DFT results

DFT (PBEsol) run on Sn3Be3Se4Te2 in P3m1 (remark: doubtful: the smearing may have much effect on the result; without LO-TO splitting) finished: ω_max(Γ) = 468 cm⁻¹
MACE-MPA-0 (machine-learned potential) run on TiZnB in P-3m1 (remark: without LO-TO splitting) finished: ω_max(Γ) = 796 cm⁻¹
DFT (PBEsol) run on LuTaO4 in P2/c, monoclinic, uniaxial strain ∥ [010]: +2.4%, transverse dimensions constant (remark: without LO-TO splitting) finished: ω_max(Γ) = 801 cm⁻¹
HSEsol run on Al4AsS3 in I4/mmm, tetragonal, uniaxial strain ∥ [001]: +3.6%, transverse dimensions constant (remark: without LO-TO splitting) finished: ω_max(Γ) = 299 cm⁻¹
DFT (PBEsol) run on CuZr2As3 in P-4m2 (remark: without LO-TO splitting) finished: ω_max(Γ) = 256 cm⁻¹
MEAM (force field) run on NiAl3 in C2/m, monoclinic, ε_[100] = +2%, uniaxial (remark: without LO-TO splitting) finished: ω_max(Γ) = 403 cm⁻¹
DFT (PBEsol) run on L12 TiCo3 in Pm-3m, cubic, -1.5% biaxial strain parallel to (001) (remark: doubtful: the cells may be in different spin or electronic states, so their differences needn't come from the stated change; without LO-TO splitting) finished: ω_max(Γ) = 297 cm⁻¹
DFT (PBEsol) run on Ti3NbIn2 in P4/mmm, tetragonal, under an applied pressure of 10 GPa (remark: without LO-TO splitting) finished: ω_max(Γ) = 278 cm⁻¹
PET-OMat-S (machine-learned potential) run on PdZnF4 in I-4, tetragonal (remark: without LO-TO splitting) finished: ω_max(Γ) = 520 cm⁻¹
DFT (PBEsol) run on Y2IrAgC in P4/mmm (remark: without LO-TO splitting) finished: ω_max(Γ) = 847 cm⁻¹
r2SCAN meta-GGA run on YAl2 in P6/mmm, hexagonal, -1% biaxial strain parallel to (0001) (remark: without LO-TO splitting) finished: ω_max(Γ) = 389 cm⁻¹
DFT (PBEsol) run on NaScS2 in R-3m (remark: without LO-TO splitting) finished: ω_max(Γ) = 340 cm⁻¹